DFT results

With r2SCAN+rVV10, we obtain for the reaction HfCp(NMe2)3 → C11H22HfN3* + H* (by C-H scission; HfCp(NMe2)3 = (cyclopentadienyl)tris(dimethylamido)hafnium) at a full inhibitor layer of HCOOH (bound by HCOOH → CHO2* + ½ H2; 6.7 per nm²), less one molecule per cell, on bare copper(111) (1.48 nm² cell) a Bader charge of the reacting Cu atom at the transition state of 0.08 e, a Bader charge of the reacting C atom at the transition state of 0.50 e and a Bader charge of the reacting H atom at the transition state of -0.14 e. Calculations on the reaction MoOF4 → MoOF3* + F* on Cu2O(100) with 5.6 bridging OH/nm² (model of native copper oxide) (1.43 nm² cell) with r2SCAN+rVV10 yield a Bader charge of the reacting Cu atom at the transition state of 0.72 e, a Bader charge of the reacting O atom at the transition state of -1.19 e, a Bader charge of the reacting Mo atom at the transition state of 2.60 e and a Bader charge of the reacting F atom at the transition state of -0.81 e.